DFT results

reaction AlH(N(CH3)2)* → Al(N(CH3)2)* + H* on Al/Cu-terminated η2-CuAl(001) (axes b < c < a) by harmonic transition-state theory on r2SCAN+rVV10//rev-vdW-DF2 (remark: the same calculation in rev-vdW-DF2 missed its lab check on barriers) → log10 of the forward rate constant in s⁻¹ at 200 °C 4.6, log10 of the forward rate constant in s⁻¹ at 300 °C 6.1, log10 of the forward rate constant in s⁻¹ at 400 °C 7.1, log10 of the reverse rate constant in s⁻¹ at 300 °C, per site at unit coverages 8.6
reaction Ir(cod)(Cp)* → Ir(Cp)* + cod* on Ir(211) precovered with 5.5 H per nm², 1.82 nm² cell, cod: 1,5-cyclooctadiene by harmonic transition-state theory on rev-vdW-DF2 (remark: this method missed its lab check on clean surfaces' barriers; an adsorbate's ring lies on the surface, and has nearly left its metal; the barrier may be far too high, as the path may not begin at the reactant's lowest pose; DFT didn't follow the whole path; may be too fast, as any rise to the separated fragments isn't counted) → log10 of the forward rate constant in s⁻¹ at 200 °C -2.9, log10 of the forward rate constant in s⁻¹ at 300 °C 0.5, log10 of the forward rate constant in s⁻¹ at 400 °C 2.8
the reaction AlCl3* → AlCl2* + Cl* on Al-terminated Al3Ta(110) precovered with 8.6 CH3 per nm², 1.4 nm² cell by harmonic transition-state theory on rev-vdW-DF2 (remark: this method missed its lab check on clean surfaces' barriers; an adsorbed state may be short-lived; the layer has a lower arrangement that the search missed; no saddle was found on the path; may be too fast, as any rise to the separated fragments isn't counted) → log10 of the forward rate constant in s⁻¹ at 200 °C -7.2, log10 of the forward rate constant in s⁻¹ at 300 °C -3.8, log10 of the forward rate constant in s⁻¹ at 400 °C -1.4
reaction TiF4* + H* → TiF3* + HF* on Si-terminated C54-TiSi2(111) precovered with 17.6 H per nm², 1.36 nm² surface supercell by harmonic transition-state theory on optB88-vdW//rev-vdW-DF2 (remark: the same calculation in rev-vdW-DF2 missed its lab check on clean surfaces' barriers; the surface itself rearranges; the layer has a lower arrangement that the search missed; the barrier may be too high, as the path starts above the reactants' lowest state; the layer rearranges into a higher form than its reference, and a lower one may exist; the search may have missed a lower arrangement of the layer; may include a further rebuilding of the surface; a lower path, on which other bonds change too, may exist; the barrier may be too low, as DFT didn't follow the whole path; may be too fast, as any rise to the separated fragments isn't counted) → log10 of the site-normalized forward rate constant in s⁻¹ at unit coverages, 200 °C -19.5, log10 of the site-normalized forward rate constant in s⁻¹ at unit coverages, 300 °C -14.0, log10 of the site-normalized forward rate constant in s⁻¹ at unit coverages, 400 °C -10.2
the reaction CH3CH2CH2CH2* → CH3CH2CH2CH* + H* on Si-terminated TiSi(210) (axes b < c < a) by harmonic transition-state theory on RPBE//rev-vdW-DF2 (remark: the barrier may be too low, as DFT didn't follow the whole path) → log10 of the forward rate constant in s⁻¹ at 200 °C 5.1, log10 of the forward rate constant in s⁻¹ at 300 °C 6.4, log10 of the forward rate constant in s⁻¹ at 400 °C 7.4, log10 of the reverse rate constant in s⁻¹ at 300 °C, per site at unit coverages 5.7
reaction Rh(acac)3* → Rh(CH3C(O)CHC(CH2)O)(acac)2* + H* on Rh(111) precovered with 15.9 Zn per nm², 1.57 nm² cell, acac: acetylacetonate by harmonic transition-state theory on RPBE//rev-vdW-DF2 (remark: may be too fast, as any rise to the separated fragments isn't counted; the reactant is unbound in this method, so this means little) → log10 of the forward rate constant in s⁻¹ at 200 °C -20.6, log10 of the forward rate constant in s⁻¹ at 300 °C -15.0, log10 of the forward rate constant in s⁻¹ at 400 °C -11.0
the reaction cyclo[CH(CH3)CH2CH2CH2CH2]* → cyclo[C(CH3)CH2CH2CH2CH2]* + H* on Si-terminated ZrSi2(021) (axes c < a < b) by harmonic transition-state theory on optB88-vdW//rev-vdW-DF2 (remark: the same calculation in rev-vdW-DF2 missed its lab check on barriers) → log10 of the forward rate constant in s⁻¹ at 200 °C 2.6, log10 of the forward rate constant in s⁻¹ at 300 °C 4.4, log10 of the forward rate constant in s⁻¹ at 400 °C 5.7, log10 of the reverse rate constant in s⁻¹ at 300 °C, per site at unit coverages 1.1, log10 of the reactive sticking coefficient at 300 °C -7.0
reaction Ni(dmap)2* → Ni(CH3N(CH3)CHCH(CH3)O)(dmap)* + H* on Ni/Si-terminated NiSi(111), dmap: 1-dimethylamino-2-propoxide by harmonic transition-state theory on r2SCAN+rVV10//rev-vdW-DF2 (remark: the same calculation in rev-vdW-DF2 missed its lab check on barriers; the barrier may be far too high, as the path may not begin at the reactant's lowest pose) → log10 of the forward rate constant in s⁻¹ at 200 °C -10.0, log10 of the forward rate constant in s⁻¹ at 300 °C -6.1, log10 of the forward rate constant in s⁻¹ at 400 °C -3.3, log10 of the reverse rate constant in s⁻¹ at 300 °C, per site at unit coverages -3.5
elementary step Ni(CH2CHCH)* → CH2CHCH* + Ni* on an Al/Ni-terminated NiAl(110) slab carrying 6.4 preadsorbed Al(CH3) per nm², 0.94 nm² surface supercell by harmonic transition-state theory on rev-vdW-DF2 (remark: this method missed its lab check on clean surfaces' barriers; the layer rearranges into a higher form than its reference, and a lower one may exist; an adsorbed state may be short-lived) → log10 of the forward rate constant in s⁻¹ at 200 °C 7.5, log10 of the forward rate constant in s⁻¹ at 300 °C 8.5, log10 of the forward rate constant in s⁻¹ at 400 °C 9.2, log10 of the reverse rate constant in s⁻¹ at 300 °C, per site at unit coverages 8.1
decomposition of surface-bound NH3 to surface-bound NH2 and H on Ru(10-15) with 8.9 coadsorbed NH per nm², 1.35 nm² surface supercell by harmonic transition-state theory on RPBE//rev-vdW-DF2 → log10 of the forward rate constant in s⁻¹ at 200 °C 2.1, log10 of the forward rate constant in s⁻¹ at 300 °C 4.2, log10 of the forward rate constant in s⁻¹ at 400 °C 5.7, log10 of the reverse rate constant in s⁻¹ at 300 °C, per site at unit coverages 0.4, log10 of the probability of reaction per impinging gas molecule at 300 °C, provided the layer does not block it -13.0
Cp–SiH3 bond breaking, cyclo[CH(SiH3)CHCHCHCH]* → (Cp)* + SiH3*, on Mo/Si-terminated tetragonal MoSi2 (110) by harmonic transition-state theory on RPBE//rev-vdW-DF2 (remark: the barrier may be far too high, as the path may not begin at the reactant's lowest pose) → log10 of the forward rate constant in s⁻¹ at 200 °C 2.3, log10 of the forward rate constant in s⁻¹ at 300 °C 4.3, log10 of the forward rate constant in s⁻¹ at 400 °C 5.7, log10 of the reverse rate constant in s⁻¹ at 300 °C, per site at unit coverages 5.7, log10 of the reactive sticking coefficient at 300 °C -8.9
decomposition of surface-bound MoOCl4 to surface-bound MoCl4 and O on Mo(110) with 10.7 coadsorbed CO per nm², 1.12 nm² surface supercell by harmonic transition-state theory on optB88-vdW//rev-vdW-DF2 (remark: the same calculation in rev-vdW-DF2 missed its lab check on clean surfaces' barriers; a pose with a barely broken bond is lower; an adsorbed state may be short-lived; it may split as it lands; the layer rearranges into a higher form than its reference, and a lower one may exist; only an estimate, as no saddle converged) → log10 of the forward rate constant in s⁻¹ at 200 °C 7.6, log10 of the forward rate constant in s⁻¹ at 300 °C 8.1, log10 of the forward rate constant in s⁻¹ at 400 °C 8.5
Al(CH3)2ClF* + ZrF3* → Zr(CH3)F3* + Al(CH3)ClF* on the Al-terminated D023 ZrAl3(110) surface by harmonic transition-state theory on optB88-vdW//rev-vdW-DF2 (remark: the same calculation in rev-vdW-DF2 missed its lab check on barriers; the saddle is only one stage's, and another may be higher; the barrier may be too low, as DFT didn't follow the whole path; DFT didn't follow the whole path) → log10 of the site-normalized forward rate constant in s⁻¹ at unit coverages, 200 °C 2.3, log10 of the site-normalized forward rate constant in s⁻¹ at unit coverages, 300 °C 4.0, log10 of the site-normalized forward rate constant in s⁻¹ at unit coverages, 400 °C 5.2, log10 of the reverse rate constant in s⁻¹ at 300 °C, per site at unit coverages -0.6
the reaction SiH2Cl2* → SiHCl2* + H* on Si-terminated CoSi2(111) precovered with 2.7 Me-amd per nm², 1.49 nm² cell, Me-amd: N,N'-dimethylacetamidinate by harmonic transition-state theory on RPBE//rev-vdW-DF2 (remark: the layer has a lower arrangement that the search missed; the reactant is unbound in this method, so this means little) → log10 of the forward rate constant in s⁻¹ at 200 °C 8.2, log10 of the forward rate constant in s⁻¹ at 300 °C 8.9, log10 of the forward rate constant in s⁻¹ at 400 °C 9.4
dissociation of adsorbed Al(CH3CH(CH2)CH3)2(Cp) into Al(CH3CH(CH2)CH3)2 and Cp, both adsorbed, on Al-terminated RuAl(100) by harmonic transition-state theory on r2SCAN+rVV10//rev-vdW-DF2 (remark: the same calculation in rev-vdW-DF2 missed its lab check on barriers; an adsorbate's ring lies on the surface, and has nearly left its metal; no saddle, and the path may rise further) → log10 of the forward rate constant in s⁻¹ at 200 °C 10.5, log10 of the forward rate constant in s⁻¹ at 300 °C 10.8, log10 of the forward rate constant in s⁻¹ at 400 °C 11.0
N(CH3)2 ligand loss from Al(N(CH3)2)Cl* to give AlCl* and N(CH3)2* on the Al-terminated (10-11) surface of Ni2Al3 by harmonic transition-state theory on r2SCAN+rVV10//rev-vdW-DF2 (remark: the same calculation in rev-vdW-DF2 missed its lab check on barriers) → log10 of the forward rate constant in s⁻¹ at 200 °C 3.6, log10 of the forward rate constant in s⁻¹ at 300 °C 5.3, log10 of the forward rate constant in s⁻¹ at 400 °C 6.4, log10 of the reverse rate constant in s⁻¹ at 300 °C, per site at unit coverages 4.1
NbF5(a) → NbF4(a) + F(a) on Si-terminated NbSi2(10-12) predosed to a coverage of 9.8 H atoms/nm², 1.53 nm² surface supercell by harmonic transition-state theory on RPBE//rev-vdW-DF2 (remark: it may split as it lands; the layer rearranges into a higher form than its reference, and a lower one may exist; may be too fast, as any rise to the separated fragments isn't counted) → log10 of the forward rate constant in s⁻¹ at 200 °C -0.5, log10 of the forward rate constant in s⁻¹ at 300 °C 1.6, log10 of the forward rate constant in s⁻¹ at 400 °C 3.1
decomposition of adsorbed Hf(NH2)I to adsorbed HfI and adsorbed NH2 on Hf/N-terminated HfN(100) by harmonic transition-state theory on rev-vdW-DF2 (remark: this method missed its lab check on barriers) → log10 of the forward rate constant in s⁻¹ at 200 °C -3.8, log10 of the forward rate constant in s⁻¹ at 300 °C -0.9, log10 of the forward rate constant in s⁻¹ at 400 °C 1.1, log10 of the reverse rate constant in s⁻¹ at 300 °C, per site at unit coverages 11.8
reaction H2* → 2 H* on Si-terminated PtSi(011) (axes b < a < c) precovered with 5.1 CH3 per nm², 1.58 nm² surface supercell by harmonic transition-state theory on rev-vdW-DF2 (remark: this method missed its lab check on clean surfaces' barriers) → log10 of the forward rate constant in s⁻¹ at 200 °C 2.4, log10 of the forward rate constant in s⁻¹ at 300 °C 3.6, log10 of the forward rate constant in s⁻¹ at 400 °C 4.5, log10 of the reverse rate constant in s⁻¹ at 300 °C, per site at unit coverages 8.0, log10 of the probability of reaction per impinging gas molecule at 300 °C, provided the layer does not block it -8.1
Si2H6(a) → SiH3SiH2(a) + H(a) on Si-terminated NiSi2(111) predosed to a coverage of 15.6 Ni atoms/nm², 1.15 nm² surface supercell by harmonic transition-state theory on rev-vdW-DF2 (remark: this method missed its lab check on clean surfaces' barriers; the surface itself rearranges; an adsorbate has partly split) → log10 of the forward rate constant in s⁻¹ at 200 °C 8.3, log10 of the forward rate constant in s⁻¹ at 300 °C 9.3, log10 of the forward rate constant in s⁻¹ at 400 °C 9.9
Zn(C2H5)2Cl_ads + WO2Cl_ads → WO2(C2H5)Cl_ads + Zn(C2H5)Cl_ads over W(110) by harmonic transition-state theory on r2SCAN+rVV10//rev-vdW-DF2 (remark: the same calculation in rev-vdW-DF2 missed its lab check on barriers; a bond is so stretched that an adsorbate may be little more than its pieces; the barrier may be far too high, as the path may not begin at the reactant's lowest pose; the path may not begin at the reactant's pose; only an estimate, as no saddle converged; a reactant or product has no intact minimum) → log10 of the site-normalized forward rate constant in s⁻¹ at unit coverages, 200 °C 9.2, log10 of the site-normalized forward rate constant in s⁻¹ at unit coverages, 300 °C 9.8, log10 of the site-normalized forward rate constant in s⁻¹ at unit coverages, 400 °C 10.3
the reaction SiCH3* → CH3* + Si* on Si-terminated HfSi(210) (axes b < c < a) by harmonic transition-state theory on RPBE//rev-vdW-DF2 → log10 of the forward rate constant in s⁻¹ at 200 °C 4.7, log10 of the forward rate constant in s⁻¹ at 300 °C 6.0, log10 of the forward rate constant in s⁻¹ at 400 °C 6.9, log10 of the reverse rate constant in s⁻¹ at 300 °C, per site at unit coverages 10.5
IrCl(CO)3* → IrCl(CO)2* + CO* on Al/Ir-terminated IrAl(110) with 15.6 Ir/nm² preadsorbed, 1.02 nm² surface supercell by harmonic transition-state theory on RPBE//rev-vdW-DF2 (remark: it may split as it lands; the barrier may be far too high, as the path may not begin at the reactant's lowest pose; may be too fast, as any rise to the separated fragments isn't counted) → log10 of the forward rate constant in s⁻¹ at 200 °C 8.2, log10 of the forward rate constant in s⁻¹ at 300 °C 9.1, log10 of the forward rate constant in s⁻¹ at 400 °C 9.7
elementary step H2* + Cl* → HCl* + H* on Mo5Si3(110) with Si termination by harmonic transition-state theory on RPBE//rev-vdW-DF2 → log10 of the site-normalized forward rate constant in s⁻¹ at unit coverages, 200 °C -4.9, log10 of the site-normalized forward rate constant in s⁻¹ at unit coverages, 300 °C -2.4, log10 of the site-normalized forward rate constant in s⁻¹ at unit coverages, 400 °C -0.6, log10 of the reverse rate constant in s⁻¹ at 300 °C, per site at unit coverages 5.8
CoH(PF3)4* + H* → Co(PF3)4* + H2* on Co/Si-terminated CoSi(100) with 10.2 H·nm⁻² preadsorbed, 1.56 nm² surface supercell by harmonic transition-state theory on rev-vdW-DF2 (remark: this method missed its lab check on clean surfaces' barriers; may be too fast, as any rise to the separated fragments isn't counted) → log10 of the site-normalized forward rate constant in s⁻¹ at unit coverages, 200 °C 7.3, log10 of the site-normalized forward rate constant in s⁻¹ at unit coverages, 300 °C 8.3, log10 of the site-normalized forward rate constant in s⁻¹ at unit coverages, 400 °C 8.9
cleavage of adsorbed SiHCl3 to adsorbed SiHCl2 plus adsorbed Cl on Ru/Si-terminated CsCl-type RuSi(110) precovered to 2.1 tmm per nm², 0.97 nm² cell, tmm: trimethylenemethane by harmonic transition-state theory on RPBE//rev-vdW-DF2 (remark: it may split as it lands; the reactant is unbound in this method, so this means little) → log10 of the forward rate constant in s⁻¹ at 200 °C 0.3, log10 of the forward rate constant in s⁻¹ at 300 °C 2.3, log10 of the forward rate constant in s⁻¹ at 400 °C 3.8
reaction between surface-bound Al(CH3) and H that leaves Al and CH4 adsorbed on the (111) plane of platinum by harmonic transition-state theory on r2SCAN+rVV10//rev-vdW-DF2 (remark: the same calculation in rev-vdW-DF2 missed its lab check on barriers) → log10 of the site-normalized forward rate constant in s⁻¹ at unit coverages, 200 °C -4.3, log10 of the site-normalized forward rate constant in s⁻¹ at unit coverages, 300 °C -1.4, log10 of the site-normalized forward rate constant in s⁻¹ at unit coverages, 400 °C 0.6, log10 of the reverse rate constant in s⁻¹ at 300 °C, per site at unit coverages 5.6
the reaction SiH3Cl* → SiH3* + Cl* on Si-terminated tetragonal WSi2(112) precovered with 9.6 CO per nm², 1.24 nm² cell by harmonic transition-state theory on RPBE//rev-vdW-DF2 (remark: the surface itself rearranges; the layer rearranges into a lower form than its reference; an adsorbed state may be short-lived; the layer has a lower arrangement that the search missed; counts from the reactant's rearranged layer; the top may be too high, as its layer is in a higher form than the reactant's; the search may have missed a lower arrangement of the layer; may include a further rebuilding of the surface; the layer is metastable; the reactant is unbound in this method, so this means little) → log10 of the forward rate constant in s⁻¹ at 200 °C -10.0, log10 of the forward rate constant in s⁻¹ at 300 °C -6.2, log10 of the forward rate constant in s⁻¹ at 400 °C -3.6
reaction Rh(CH2CHCH2)(CO)2* → Rh(CH2CHCH2)(CO)* + CO* on Si-terminated MnP-type RhSi(011) (axes b < a < c) precovered with 3.8 N(CH3)2 per nm², 1.58 nm² surface supercell by harmonic transition-state theory on RPBE//rev-vdW-DF2 (remark: may be too fast, as any rise to the separated fragments isn't counted; the reactant is unbound in this method, so this means little) → log10 of the forward rate constant in s⁻¹ at 200 °C 5.3, log10 of the forward rate constant in s⁻¹ at 300 °C 6.7, log10 of the forward rate constant in s⁻¹ at 400 °C 7.6
CH3C(CH3)NCCH3* → CH3C(CH2)NCCH3* + H* on Al/Cu-terminated θ-CuAl2(101) by harmonic transition-state theory on rev-vdW-DF2 (remark: this method missed its lab check on barriers) → log10 of the forward rate constant in s⁻¹ at 200 °C 5.0, log10 of the forward rate constant in s⁻¹ at 300 °C 6.3, log10 of the forward rate constant in s⁻¹ at 400 °C 7.3, log10 of the reverse rate constant in s⁻¹ at 300 °C, per site at unit coverages 6.7